DFT results

crystal  space group  system  theory  work function [eV]
B2 CoAl  Pm-3m  (211) surface  r²SCAN  4.57
Ta6IrAu  Pm-3  (312) surface  r²SCAN  4.05
La4Mn3AlSi4B12  C222  (130) surface  r²SCAN  3.79
half-Heusler MgNiSb (100)  F-43m  spin polarization neglected  r²SCAN  4.05
trigonal Ni2Pd3 (0001)  P-3m1  -  r²SCAN  4.64
monoclinic CoBi3 (031)  P21/c  -  r2SCAN+rVV10  3.95
orthorhombic MnCo3NiAl4 (010)  Cmmm  -  r²SCAN  4.70
hexagonal HfW4C5 (10-10)  P63/mmc  -  r²SCAN  4.73